First-principles data

Compound  System  Functional  Remark  Length of the shortest bond from chlorine to surface molybdenum [angstrom]  d_max(Cl–Mo_surf) [angstrom]  Δz above the uppermost heavy atom of the adsorbate-free surface [angstrom]
pristine molybdenum (110) substrate  Cl atom (bonded to 3 Mo of the surface; one of 2 alike) of reacted SiCl2 (split into Si (on Mo) and 2 × Cl (on Mo)), adsorbate coverage of 0.89 per nm²  r²SCAN+rVV10  other products may be lower  2.50  2.59  2.0